DFT results

Crystal  Space group  System  Functional  Remark  Surface formation energy [J/m2]
(010)-oriented intermetallic MgLa2Co2 surface  Immm  thickness t = 8.6 Å  AM05  doubtful: it includes the strain energy of another functional's geometry  1.2